Calculated properties

crystal  space group  case  theory  remark  result
ThPt2  I4/mmm  -  PET-MAD-S 1.6 (machine-learned potential)  -  formation enthalpy -1.3 eV atom⁻¹
Pd$_{2}$Pt$_{3}$Zn$_{4}$  P$\bar{3}$m1, trigonal  (11$\bar{2}$0) facet, d$_{slab}$ = 4.3 Å  OFR2  -  electron work function 4.8 eV
AgAuPdSc  I$\bar{4}$m2, tetragonal  -  r2SCAN meta-GGA  -  mean density of states in a window of roughly ±0.2 eV centred on E$_{F}$ 0.397 states/eV per atom; average v$_{F}$ 5.131 10⁵ m/s
HgS$_{3}$Zn$_{2}$  -  (11$\bar{2}$0)-oriented slab, thickness ≈ 8 Å, indices referred to the ordered cell, Te substituted for the outermost S  HSE06 hybrid DFT  -  theoretical smallest direct gap 2.666 eV
Al$_{2}$La$_{2}$Se  R$\bar{3}$m, rhombohedral  (11$\bar{2}$0) facet, d$_{slab}$ = 8.7 Å  r²SCAN+D4  -  electron work function 3.4 eV
GeTaTi$_{2}$  P4/mmm, tetragonal  -  r2SCAN meta-GGA  -  lattice parameter a 3.336 angstrom; lattice parameter c 5.873 angstrom; density ρ 8.873 g cm⁻³; average distance from each atom to its closest neighbor 2.762 angstrom; separation of the closest pair of atoms 2.746 angstrom
C$_{5}$NbTa$_{2}$Ti$_{2}$  R$\bar{3}$m, rhombohedral  Hf substitutional on Ti, site fraction 1/8  r2SCAN meta-GGA  -  lattice parameter a 3.136 angstrom; lattice parameter c 38.38 angstrom; mean dopant–neighbour distance over the 6 closest atoms 2.249 angstrom; relative change in volume per atom 1.085 %
Cu$_{2}$SnS$_{3}$ (dicopper tin trisulfide)  Imm2, orthorhombic  (010) facet, d$_{slab}$ = 11.4 Å  DFT-LDA  doubtful: it includes the strain energy of another functional's geometry  surface energy γ 0.5 J/m^2